Within r2SCAN, GeO₄Sn (space group Cmmm, orthorhombic) is found to have a Debye temperature ΘD from the average sound velocity of 638.8 K.
C₂Hf₂Ta (space group R3̄m, rhombohedral) was studied in RPA@r2SCAN, where its enthalpy of formation equals -0.79 eV atom⁻¹.